Calculated properties

[r2SCAN, averaged at 300 K] LaAcO2Te (I4mm): mean hole mass = 0.61 mₑ
[a calculation of effective masses (r2SCAN on HSE06's structure, without spin-orbit coupling)] InGeSbO6 (P312): mean hole mass = 4.15 mₑ, density-of-states mass of the electrons = 0.24 mₑ, electron mass in the lightest direction = 0.24 mₑ, electron mass in the heaviest direction = 0.26 mₑ, electrons' distance to the next band at their edge = 4.56 eV, density-of-states mass of the holes = 14.51 mₑ
[r2SCAN, averaged at 300 K] PbSnI4 (Pmc21): mean hole mass = 1.14 mₑ
[r2SCAN+rVV10, averaged at 300 K] spinel-type HgAl2Se4: mean hole mass = 0.55 mₑ
[r2SCAN, averaged at 300 K] Ag2MgGeSe4 (I-42m): mean hole mass = 0.921 mₑ
[r2SCAN+rVV10, averaged at 300 K] gamma-Ag3SI: mean hole mass = 1.27 mₑ
[a calculation of effective masses (r2SCAN on HSE06's structure, without spin-orbit coupling)] gamma-P3N5: mean hole mass = 1.05 mₑ, density-of-states mass of the electrons = 2.53 mₑ, electron mass in the lightest direction = 0.84 mₑ, electron mass in the heaviest direction = 1.67 mₑ, electrons' distance to the next band at their edge = 1.29 eV, density-of-states mass of the holes in r2SCAN = 3.19 mₑ
[r2SCAN, averaged at 300 K] Ca2Fe2N3 (C2/m): mean hole mass = 1.46 mₑ
[r2SCAN+D4, averaged at 300 K] BiBr3 (R-3): mean hole mass = 4.13 mₑ
[r2SCAN, averaged at 300 K] SnSiO4 (P2/c): mean hole mass = 4.59 mₑ
[r2SCAN, without spin-orbit coupling, averaged at 300 K] HgCdAsBr (I212121): mean hole mass = 1.39 mₑ
[a calculation of effective masses (r2SCAN on HSE06's structure, without spin-orbit coupling)] SrAs2O6 (P-31m): mean hole mass = 6.53 mₑ, density-of-states mass of the electrons = 0.47 mₑ, electron mass in the lightest direction = 0.43 mₑ, electron mass in the heaviest direction = 0.63 mₑ, electrons' distance to the next band at their edge = 1.84 eV, density-of-states mass of the holes = 17.23 mₑ
[r2SCAN, averaged at 300 K] Si17N21 (C2/m): mean hole mass = 0.87 mₑ
[r2SCAN+rVV10, averaged at 300 K] GaOBr (Pca21): mean hole mass = 1.789 mₑ
[r2SCAN+rVV10, averaged at 300 K] Li2HfI6 (R-3): mean hole mass = 1.13 mₑ
[r2SCAN, averaged at 300 K] ZnIn2Se3S (Amm2): mean hole mass = 0.80 mₑ